Simulation summary

With HSEsol, we obtain for W3VSe8 (P3m1, no. 156) a net magnetization of 0.08 μ_B/atom.
Calculations on Li2DyIn (Fm-3m, no. 225) with PBE yield a net magnetization of 1.20 μ_B/atom.
Calculations on Y3Mn8B6 (Fmmm, no. 69) with PBE yield a net magnetization of 0.77 μ_B/atom.
Calculations on VSn3S8 (P2/m) with r²SCAN+rVV10 yield a net magnetization of 0.08 μ_B/atom.
With LDA, we obtain for VZrS2Se2 (P3m1) a net magnetization of 0.17 μ_B/atom.
With revTPSS, we obtain for LiVF3 (R-3, no. 148) ((0001) in-plane biaxial strain of -4.5%, no out-of-plane cell relaxation) a net magnetization of 0.00 μ_B/atom.
Calculations on VPtS2Se2 (P3m1, no. 156) (cell parameters taken from SnPtS2Se2) with r2SCAN yield a net magnetization of 0.18 μ_B/atom.
Experiment gives Ni (Fm-3m) a saturation moment per atom of 0.6 μB (bulk). Calculations on hcp Ni (P6_3/mmc, no. 194) with PBE yield a net magnetization of 0.64 μ_B/atom.
Calculations on Fe2CoMn (P4/mmm, no. 123) with PBE yield a net magnetization of 0.00 μ_B/atom.
With PBE, we obtain for Nb3IrCo4B2 (P4/mbm, no. 127) a net magnetization of 0.00 μ_B/atom.
With PBE+U, we obtain for Cr2FeF9 (Cmcm, no. 63) a net magnetization of 0.00 μ_B/atom.
With SCAN, we obtain for Co5Pd (R32, no. 155) (ε = -3% along [1-100], all other strain components zero) a net magnetization of 1.55 μ_B/atom.
Calculations on Ti3Fe5 (Im-3m, no. 229) with LDA yield a net magnetization of 0.52 μ_B/atom.
Calculations on TlMn4Ni3O12 (Im-3, no. 204) with PBE+U yield a net magnetization of 0.95 μ_B/atom.
With PBE, we obtain for AlCrO3 (R3c, no. 161) a net magnetization of 0.60 μ_B/atom.
Calculations on MnFePd (I4mm, no. 107) ([001]–[100] shear strain: +1.2%) with PBE yield a net magnetization of 0.00 μ_B/atom.
With RPBE, we obtain for CeAuSn (P63mc) a net magnetization of 0.33 μ_B/atom.
Calculations on KCoF3 (P4/mmm, no. 123) (at a pressure of 3 GPa) with PBEsol yield a net magnetization of 0.00 μ_B/atom.
Calculations on TiNb3Co8 (P-4m2, no. 115) with PBE+rVV10L yield a net magnetization of 0.20 μ_B/atom.
Calculations on Fe6CoPt (P4/mmm) with PBE yield a net magnetization of 2.28 μ_B/atom.
Calculations on MnFe6Pt (P4/mmm, no. 123) (under uniaxial strain of +1% in the [110] direction) with r²SCAN+rVV10 yield a net magnetization of 2.52 μ_B/atom.
With HSE06, we obtain for Hf3VO8 (P-4m2, no. 115) a net magnetization of 0.08 μ_B/atom.
Calculations on Fe4Co3Ni (P4/mmm, no. 123) ([100]–[001] shear strain: +3.38%) with LDA yield a net magnetization of 2.06 μ_B/atom.
With HSE06, we obtain for MgCd2MnS4 (Pm, no. 6) ([100]–[001] shear strain: +3.6%) a net magnetization of 0.62 μ_B/atom.